Si(100)-(2×1), with one H on each dimer atom, surface Si atom (bonded to 2 Si, and to 2 F of the adsorbate; level with the adsorbate-free surface's top heavy atom) beside reacted F2 (split into 2 × F (on Si)), coverage 0.85 per nm² by PBEsol ΔSCF on r2SCAN+rVV10 geometries (remark: other products may be lower) => core-level Si 2p3/2 binding energy (from the vacuum level of the adsorbate-free surface, calibrated to one measured line) 106.07 eV, core-level Si 2p3/2 binding-energy shift (relative to the substrate's own line) 2.08 eV
amorphous SiO2 with 4.1 OH per nm², Si atom (in C3H8ClOSi; bonded to O, C and Cl, and to O of the surface) of the adsorbed product of the step O-Si(nPr)Cl2* + H2O → O-Si(nPr)Cl(OH)* + HCl (earlier: Si(nPr)Cl3 binds at O-H and loses Cl as HCl), coverage 0.69 per nm² by HSE06 ΔSCF on r2SCAN+rVV10 geometries (remark: its lab check passed, but had no case like this; one small patch, and a learned potential made the glass; the surface is metastable, as it has a lower form; the product may have lower forms) => core-level Si 2p3/2 binding energy (from the vacuum level of the adsorbate-free surface, calibrated to one measured line) 108.14 eV, core-level Si 2p3/2 binding-energy shift (relative to the substrate's own line) -0.77 eV